Computed values

reaction Ir(EtCp)(cod)* → Ir(cyclo[C(CHCH3)CHCHCHCH])(cod)* + H* on Ir(111) precovered with 5.6 NH per nm², 1.61 nm² cell, cod: 1,5-cyclooctadiene; harmonic transition-state theory on rev-vdW-DF2 (remark: this method missed its lab check on clean surfaces' barriers; the layer has a lower arrangement that the search missed; the layer rearranges into a lower form than its reference; the search may have missed a lower arrangement of the layer; may be too fast, as any rise to the separated fragments isn't counted); log10 of the rate constant of the forward reaction in s⁻¹ at 200 °C -1.3; log10 of the rate constant of the forward reaction in s⁻¹ at 300 °C 1.2; log10 of the rate constant of the forward reaction in s⁻¹ at 400 °C 3.0; log10(sr) at 300 °C, with sr the reactive sticking coefficient without blocking by the layer -7.8
the reaction CNH2* → NH2* + C* on Si-terminated hexagonal MoSi2(10-11); harmonic transition-state theory on r2SCAN+rVV10//rev-vdW-DF2 (remark: the same calculation in rev-vdW-DF2 missed its lab check on barriers); log10 of the rate constant of the forward reaction in s⁻¹ at 200 °C -1.6; log10 of the rate constant of the forward reaction in s⁻¹ at 300 °C 0.9; log10 of the rate constant of the forward reaction in s⁻¹ at 400 °C 2.6; log10 of the reverse reaction rate per site in s⁻¹ at unit coverages and 300 °C -9.7
MoN(CO)2* → MoN(CO)* + CO* on Mo(110); harmonic transition-state theory on optB88-vdW//rev-vdW-DF2 (remark: the same calculation in rev-vdW-DF2 missed its lab check on barriers); log10 of the rate constant of the forward reaction in s⁻¹ at 200 °C 9.5; log10 of the rate constant of the forward reaction in s⁻¹ at 300 °C 10.1; log10 of the rate constant of the forward reaction in s⁻¹ at 400 °C 10.5; log10 of the reverse reaction rate per site in s⁻¹ at unit coverages and 300 °C 11.3
the reaction Rh(cod)(Cp)* → Rh(cyclo[CH2CH2CHCHCH2CHCHCH])(Cp)* + H* on Rh(111) precovered with 1.3 (Cp) per nm², 1.57 nm² cell, cod: 1,5-cyclooctadiene; harmonic transition-state theory on optB88-vdW//rev-vdW-DF2 (remark: the same calculation in rev-vdW-DF2 missed its lab check on clean surfaces' barriers; may be too fast, as any rise to the separated fragments isn't counted); log10 of the rate constant of the forward reaction in s⁻¹ at 200 °C 7.7; log10 of the rate constant of the forward reaction in s⁻¹ at 300 °C 8.7; log10 of the rate constant of the forward reaction in s⁻¹ at 400 °C 9.4
MoO(NH2)(OH)* → MoO(NH)(OH)* + H* on the Mo/N-terminated β-Mo2N(001) surface; harmonic transition-state theory on r2SCAN+rVV10//rev-vdW-DF2 (remark: the same calculation in rev-vdW-DF2 missed its lab check on barriers; the program warned about an electronic state); log10 of the rate constant of the forward reaction in s⁻¹ at 200 °C -1.5; log10 of the rate constant of the forward reaction in s⁻¹ at 300 °C 1.1; log10 of the rate constant of the forward reaction in s⁻¹ at 400 °C 3.0; log10 of the reverse reaction rate per site in s⁻¹ at unit coverages and 300 °C 0.5
the reaction CH3I* → CH3* + I* on Si-terminated CoSi2(111); harmonic transition-state theory on rev-vdW-DF2 (remark: this method missed its lab check on barriers); log10 of the rate constant of the forward reaction in s⁻¹ at 200 °C 5.6; log10 of the rate constant of the forward reaction in s⁻¹ at 300 °C 6.9; log10 of the rate constant of the forward reaction in s⁻¹ at 400 °C 7.8; log10 of the reverse reaction rate per site in s⁻¹ at unit coverages and 300 °C -5.6; log₁₀ of the surface reaction probability per collision from the gas phase at 300 °C -4.7
SiI3(a) → SiI2(a) + I(a) step on the C49-TiSi2(021) slab terminated by Si (bulk cell with a < c < b); harmonic transition-state theory on optB88-vdW//rev-vdW-DF2 (remark: the same calculation in rev-vdW-DF2 missed its lab check on barriers; the surface itself rearranges; an adsorbate has partly split; DFT didn't follow the whole path; the saddle is mainly another motion than the bond's breaking); log10 of the rate constant of the forward reaction in s⁻¹ at 200 °C 11.9; log10 of the rate constant of the forward reaction in s⁻¹ at 300 °C 12.0; log10 of the rate constant of the forward reaction in s⁻¹ at 400 °C 12.0
bond scission of adsorbed SiH2CH3 that gives SiHCH3* and H* on ruthenium (0001); harmonic transition-state theory on r2SCAN+rVV10//rev-vdW-DF2 (remark: the same calculation in rev-vdW-DF2 missed its lab check on barriers; a bond is so stretched that an adsorbate may be little more than its pieces); log10 of the rate constant of the forward reaction in s⁻¹ at 200 °C 11.2; log10 of the rate constant of the forward reaction in s⁻¹ at 300 °C 11.5; log10 of the rate constant of the forward reaction in s⁻¹ at 400 °C 11.7; log10 of the reverse reaction rate per site in s⁻¹ at unit coverages and 300 °C 10.6